When ordered Si0.5Ge2.5N4 (space group Pm, no. 6) (uniaxial strain ε = -0.75% along [001]) is calculated with PET-OMat-S (machine-learned potential), the lowest zone-center optical phonon frequency (negative if imaginary) is 111.3 cm-1.
We ran MACE-MPA-0 (machine-learned potential) on La3Pb (space group Pm-3m) and found that its atomic volume is 32.7 A^3/atom.